Computed values

At the ωB97X-D3(BJ) level, gaseous ICN⁻ (doublet, anion of: cyanogen iodide) shows a Hirshfeld charge on the I atom of -0.38 e, a Hirshfeld charge on the C atom of -0.20 e, a Hirshfeld charge on the N atom of -0.42 e, a Hirshfeld spin population on the I atom of 0.65, a Hirshfeld spin population on the C atom of 0.35 and a Hirshfeld spin population on the N atom of 0.00.